DFT results

Crystal; Space group; System; Functional; Defect formation energy [eV]
ordered W₀.₇₅Mo₀.₂₅S₂; Pmm2; neutral tungsten monovacancy (site 3 of 3), 24-atom simulation cell, with respect to the elemental phases; PBE+D3(BJ); 6.7